Computed values

Co(OH)3·H2O (P21, #4); r2SCAN+U+rVV10; ΔH_f: -1.09 eV atom⁻¹
YbSbO4 (Pnc2, #30); hybrid DFT (HSE06); magnetization M: 0.17 μ_B/atom
Ca2Y2Fe3O9 (P1); DFT (r2SCAN); mass density: 4.90 g cm⁻³; ΔE vs. competing phases: 106 meV atom⁻¹; cohesive energy (E_coh): 5.90 eV atom⁻¹
Mn2CoNi (P4/mmm); DFT (r2SCAN); cohesive energy (E_coh): 4.21 eV atom⁻¹; total DOS at the Fermi energy: 0.34 per eV per atom
RbFe(SeO4)2 (P321, #150); r2SCAN+U; mass density: 3.66 g cm⁻³; ΔE vs. competing phases: 48 meV atom⁻¹
Tl3OsO5 (Pmma, #51); DFT (r2SCAN); ΔH_f: -0.98 eV atom⁻¹
K2PdO2 (Immm, #71); r2SCAN+rVV10; mass density: 4.56 g cm⁻³; ΔE vs. competing phases: -88 meV atom⁻¹; cohesive energy (E_coh): 3.63 eV atom⁻¹; vs measured: density = 4.44 g/cm³ (X-ray density, X-ray diffraction)
MgPt3B (P-62m, #189); DFT (r2SCAN); volume per atom: 14.2 Å³/atom
MgOsSi2 (Cmcm, #63); DFT (r2SCAN); volume per atom: 14.7 Å³/atom
SnS2O7 (P21); DFT (PBE); computed E_g: 4.49 eV
holmium oxychloride (HoOCl) (R-3m, #166); r2SCAN+rVV10; shear modulus G: 24 GPa; Young's modulus: 62 GPa
Rb2PtCl6 (Fm-3m); hybrid DFT (HSE06); computed E_g: 3.16 eV
K2NiP2 (Cmcm, #63); DFT (PBE); mass density: 2.63 g cm⁻³; cohesive energy (E_coh): 3.18 eV atom⁻¹
Ba2SrWO6 (C2/m, #12); DD-r2SCANH with spin-orbit coupling; computed E_g: 5.28 eV
Fr2CsTe2 (R-3m); r2SCAN+rVV10, harmonic; r2SCAN-calculated lowest optical vibrational frequency at Γ (minus sign for imaginary modes): 18 cm⁻¹; r2SCAN wavenumber of the highest optical mode at Γ excluding the non-analytical term: 175 cm⁻¹; r2SCAN frequency of the softest cell-doubling mode (imaginary shown as negative): 9 cm⁻¹; frequency of the most unstable phonon mode from r2SCAN (negative, or 0 if all modes are stable): 0 cm⁻¹; ω_max (r2SCAN): 175 cm⁻¹; r²SCAN mean phonon frequency: 54 cm⁻¹
cerium disilicide (CeSi2) (P6/mmm, #191); BEEF-vdW; ΔH_f: -0.64 eV atom⁻¹; vs measured: CeSi2 (I41/amd): formation enthalpy = -0.723 eV/atom (298 K)
YAu2 (Fd-3m, #227); DFT (PBE); volume per atom: 21.4 Å³/atom
MgSiF6 (R-3); G0W0 with the Bethe-Salpeter equation (from r2SCAN); computed optical band gap (G0W0-BSE): 11.86 eV; lowest direct exciton energy (G0W0+BSE): 11.86 eV; computed exciton binding energy included in the optical gap: 1.84 eV
BaCeYb2O5 (Cmc21, #36); r2SCAN+U; volume per atom: 16.1 Å³/atom
CaAuN (P42/mmc); DFT (r2SCAN); volume per atom: 17.5 Å³/atom
NaLiZn2N2 (P-4m2); hybrid DFT (HSE06); computed E_g: 1.11 eV
Ti3B4O (R-3m, #166); DFT (r2SCAN); shear modulus G: 208 GPa; Young's modulus: 488 GPa
YMnPd2Sb2 (P-4m2, #115); DFT (PBE); magnetization M: 0.70 μ_B/atom
NaMoNF3 (Cc, #9); hybrid DFT (HSE06); computed E_g: 3.83 eV